First-principles data

With r2SCAN+rVV10, we obtain for a zero-bias junction of FE HfO₂(001) (Pca2_1) with Ti-terminated TiN(111) on both sides (8 cation planes thick, rock-salt TiN strained to fit the film, abrupt single-domain model, polarization counted from cubic fluorite, with 1/2 O removed for each outermost cation at its top interface, polarized toward the top interface, at the interface that the polarization points away from) (remark: not checked against measurements) an areal density of contacts between oxygen in the film and titanium in the electrode of 22.9 per nm², a minimum distance between O in the film and Ti in the electrode of 2.06 Å, an average O(film)–Ti(electrode) contact distance of 2.16 Å, an areal density of contacts between hafnium in the film and titanium in the electrode of 28.0 per nm², a minimum distance between Hf in the film and Ti in the electrode of 2.90 Å and an average Hf(film)–Ti(electrode) contact distance of 3.44 Å.
With PBEsol ΔSCF on r2SCAN+rVV10 geometries, we obtain for a surface Ti atom (bonded to 5 O, and to F of the adsorbate; 1.6 Å below the adsorbate-free surface's top heavy atom) beside reacted HF (split into F (on Ti) and H (on O)) on hydroxylated anatase TiO2(001), with 4.7 terminal OH per nm² (coverage 0.78 per nm²) (remark: its lab check passed, but had no case like this; the real surface's full reconstruction is left out; other products may be lower; less sure for a transition metal in a compound) a Ti 2p3/2 binding energy shift relative to the substrate peak of 0.25 eV.
With PBE0-D3(BJ)//ωB97X-D3(BJ), we obtain for the gas-phase dissociative electron attachment e⁻ + NbF5(PMe3) → NbF4(PMe3) + F⁻ (remark: not checked against measurements) a reaction threshold energy from thermochemistry at 0 K of 2.02 eV.
With one-shot HSE06 on r2SCAN+rVV10 orbitals and geometries, we obtain for a free-standing (111) film of 6 cation layers cut from polar orthorhombic (Pca21) HfO2 (polar axis c, with 1 × (OH⁻ added on the positive face and H⁺ added on the negative face), doped with 2 Y for Hf and 1 O vacancy per 45 Å² cell, dopants in the outermost cation layer at the polarization's negative face) (remark: the same calculation in r2SCAN+rVV10 missed its lab check; includes a lasting rearrangement of the host) a segregation energy ΔE_seg (zero for Y at the film centre, negative = more stable) of -0.785 eV per Y.
With rev-vdW-DF2//r2SCAN+rVV10, we obtain for the reaction SiH4 → SiH3* + H* (dissociative adsorption) on bare α-Al2O3(0001) (1.37 nm² cell) (remark: r2SCAN+rVV10 missed its lab check on barriers; other bonds change too) an E(TS) − E(adsorbed reactants) of 0.28 eV, an ETS relative to the separated reactants of -0.22 eV and a reverse barrier height of 1.91 eV.
With LAK on r2SCAN geometries, we obtain for a Zn atom (bonded to 3 O; to 4 O without the defect; 2.43 Å from the defect) at an O vacancy holding one H (charge +1; as H on metal; the missing O was bonded to 5 Zn; nearest metals Zn at 1.9 Å, Zn at 2.0 Å, Zn at 2.1 Å, Zn at 2.4 Å and Zn at 2.5 Å) in amorphous In-Zn mixed oxide with a molar In-to-Zn ratio of 1:2 (remark: such values missed their lab check; a learned potential made the glass) a ⁶⁷Zn quadrupolar coupling constant C_Q of 52.4 MHz.
Calculations on a single Ge vacancy in the near-interface region of GeO₂ on (001)-oriented Ge (5.1 Å deep on the Ge side of interface 1, 4 Ge bonds at the site) with HSE06 (remark: one site in one model; shallow levels aren't counted) yield a ground-state charge state in the p-type limit (EF at the Ge VBM) of 0.00 e and a q(EF = EC), Ge of -2 e.
Calculations on HfO₂ (Pca2₁) doped with Sn at 6.25% of the cation sublattice ((111) epitaxial film, biaxial strain of +2%, alloy modelled by one Hf₃₀Sn₂O₆₄ SQS, spatially uniform switching where the spacer layers turn polar and the polar layers turn into spacers) with PBEsol (remark: the same calculation in r2SCAN+rVV10 missed its lab check; real films switch at far lower fields) yield an Ec,int from the path's maximum slope, forward direction of 11.6 MV/cm and an intrinsic Ec from the steepest slope of the path (backward) of 11.5 MV/cm.
Calculations on vacancy-mediated iron diffusion in tantalum mononitride [P6̄m2] (substituting for Ta, as a complex with a vacant Ta site) with PBEsol on r2SCAN geometries (remark: not checked against measurements) yield a solute–vacancy binding energy (positive = attractive) of 0.27 eV.
With DD-RSH-CAM, we obtain for Cu_In in ordered In₀.₅Al₀.₅P [P4̄m2] (remark: this charge state isn't settled) a nearest-neighbour Cu–P distance, charge state 0 of 2.37 Å, a magnitude of the Cu displacement from its lattice site for defect charge 0 of 0.08 Å, a nearest-neighbour Cu–P distance, charge state -1 of 2.39 Å, a magnitude of the Cu displacement from its lattice site for defect charge -1 of 0.03 Å, a nearest-neighbour Cu–P distance, charge state -2 of 2.38 Å and a magnitude of the Cu displacement from its lattice site for defect charge -2 of 0.01 Å.
Calculations on a regular Si-Si bond near the interface of SiO2 on Si0.5Ge0.5(001) strained to Si (1.6 Å into the Si0.5Ge0.5 from interface 1, total charge 0, reaction: Si-Si + NH3 → Si-NH2 + H-Si) with r2SCAN + transition-state theory with a kT/h prefactor (remark: one path at one site in one model; an end point may not be fully relaxed; not checked against measurements) yield a decadic logarithm of the ZPVE-corrected rate constant of the reverse reaction in s⁻¹ at 125 °C of -8.1 and a decadic logarithm of the ZPVE-corrected rate constant of the reverse reaction in s⁻¹ at 400 °C of 0.7.
Calculations on the reaction WO2Cl* → WO2* + Cl* on Si-terminated tetragonal WSi2(112) precovered with 12.9 O per nm² (1.24 nm² cell) with rev-vdW-DF2 (remark: the saddle has no imaginary mode on a rigid slab; the surface itself rearranges; the layer rearranges into a higher form than its reference, and a lower one may exist; may include a further rebuilding of the surface) yield a breaking W-Cl bond distance at the TS of 2.64 Å, a net QTAIM charge on the adsorbate in the transition state of -2.20 e and a ZPE correction to the forward barrier of -0.01 eV.
Calculations on the band of the symmetric C-H stretch of CH3 bonded to N (one mode per cell) at the reacting site after the step O-H* + (O)2Hf(NEtMe)2* → (O)3Hf(NEtMe)* + HNEtMe (earlier: Hf(NEtMe)4 binds at O-H and loses NEtMe as HNEtMe, then the grafted group loses NEtMe as HNEtMe to another O-H) on amorphous SiO2 with 4.1 OH per nm² (1.5 nm² cell) with rev-vdW-DF2 (remark: one small patch, and a learned potential made the glass; the product may have lower forms) yield an average interatomic distance in the bonds that stretch of 1.106 Å.
Calculations on an O atom (bonded to 2 In and 2 Zn; 3.79 Å from the defect) at an O vacancy (charge 0; the missing O was bonded to 2 In, 1 Ga and 1 Zn; nearest metals Ga at 1.5 Å, In at 2.1 Å, In at 2.6 Å, Zn at 2.9 Å and Zn at 3.0 Å) in amorphous indium gallium zinc oxide with an atomic ratio of In:Ga:Zn = 3:2:1 with r²SCAN (remark: not checked against measurements; a learned potential made the glass; with the core hole its sign may differ) yield an initial-state oxygen 1s core-electron binding energy minus its mean value in the film without defects of -0.33 eV and an initial-state oxygen 1s core-electron binding energy minus that of the same atom without the defect of -0.01 eV.
Calculations on FE HfO₂(111) (Pca2_1) between (111)-oriented vanadium plates with no voltage across them (film of 6 cation planes, bcc V strained to match the film, sharp interfaces with a single domain, polarization referenced to cubic fluorite, plane 1 at the interface the polarization points away from) with r2SCAN+rVV10 (remark: not checked against measurements; an electrode reconstructed) yield a mean net Bader charge on the cations of cation layer 1 of 2.49 e, a mean net Bader charge on the cations of cation layer 2 of 2.66 e, a mean net Bader charge on the cations of cation layer 3 of 2.66 e, a mean net Bader charge on the cations of cation layer 4 of 2.66 e, a mean net Bader charge on the cations of cation layer 5 of 2.66 e and a mean net Bader charge on the cations of cation layer 6 of 2.37 e.
With r2SCAN + transition-state theory with a kT/h prefactor, we obtain for a regular near-interface Si-N bond for nitrided SiO₂ on polar-face 4H-SiC (1.2 Å into the 4H-SiC from interface 2, the C face, (000-1), of 4H-SiC against nitrided SiO2, total charge 0, reaction: Si-N + H2 → Si-H + H-N) (remark: one path at one site in one model; not checked against measurements) a log10(k_forward [s⁻¹]), ZPE included, at 125 °C of -10.4, a log10(k_forward [s⁻¹]), ZPE included, at 400 °C of -0.6, a decadic logarithm of the ZPVE-corrected rate constant of the reverse reaction in s⁻¹ at 125 °C of 6.2 and a decadic logarithm of the ZPVE-corrected rate constant of the reverse reaction in s⁻¹ at 400 °C of 9.2.
Calculations on a C atom (in C2H5Zn; bonded to 2 H, C and Zn) of the adsorbed product of the step O-H* + ZnEt2 → O-ZnEt* + C2H6 on GaAs(110) with one OH on each surface Ga atom and one H on each surface As atom (θ = 0.74 nm⁻²) with HSE06 ΔSCF on r2SCAN+rVV10 geometries (remark: its lab check passed, but had no case like this; the surface is metastable, as it has a lower form; the product may have lower forms) yield a C 1s binding energy (referenced to the vacuum level of the adsorbate-free surface, calibrated to one measured line) of 288.25 eV.
Calculations on an O atom (bonded to 1 In, 2 Ga and 1 Zn at 1.88 to 2.20 Å) in amorphous indium gallium zinc oxide with an atomic ratio of In:Ga:Zn = 1:4:1 (undefected host, quenched structure no. 3) with r²SCAN (remark: such values missed their lab check; a learned potential made the glass) yield a C_Q (e²qQ/h) of ¹⁷O of 2.52 MHz and an EFG tensor asymmetry of 0.56.
Calculations on the reaction HfCp(NH)Cl3* → HfCp(NH)Cl2* + Cl* on Hf/N-terminated HfN(100) with RPBE//rev-vdW-DF2 (remark: this method puts whole depositions too far uphill) yield a ΔrE for separately adsorbed species of 0.22 eV.
Calculations on N_B in h-boron nitride [P6₃/mmc] (μ_tot(q = 0) = 0 μB, μ_tot(q = -1) = 1 μB) with HSE06 (remark: a lower electronic state was found; the same atoms are lower as another defect; from an extrapolated curve; such values missed their lab check) yield an E(q = -1, Req of q = 0) − E(q = -1, Req of q = -1) of 2.09 eV.
With HSEsol, we obtain for a Li_Ga-Hᵢ pair in gallium(III) nitride (minimum-energy configuration at every charge state) (remark: not checked against measurements) a transition level ε(0/+) measured from the VBM of 0.06 eV, a d(ET − EV)/dp, +1/0 level of -7 meV/GPa and a linear pressure coefficient of E_CBM − ε(+1/0) of 44 meV/GPa.
Calculations on an O vacancy near the interface of amorphous HfO₂ on monolayer MoS₂ (6.1 Å into the amorphous HfO2 from interface 1, total charge +2, reaction: H in the O vacancy + H on a nearby anion → the vacancy + H2) with HISS (remark: one path at one site in one model; the products have a lower arrangement; not checked against measurements) yield an activation energy of the reverse reaction of 0.12 eV.
Calculations on the reaction Ga-O + HBr → Ga-Br + H-O of one molecule with one Ga-O bond in amorphous phase of InGaZnO₄ (minimum over the sampled bonds of this type) with rev-vdW-DF2 on r2SCAN+rVV10 geometries (remark: the same calculation in r2SCAN+rVV10 missed its lab check on reaction energies; a learned potential made the glass; the search is unsure in glasses with a metal; includes a lasting rearrangement of the glass) yield an overall reaction energy from the free gas molecule and guest-free glass to the product (negative if downhill) of -1.03 eV.
With r2SCAN with HSE06 band edges, we obtain for Al_La in bixbyite lanthana (Wyckoff 24d, CN = 6 (O), d_avg = 2.45 Å) (remark: a charge may not be stable; a further charge may be stable) a lowest stable charge state of -2 e.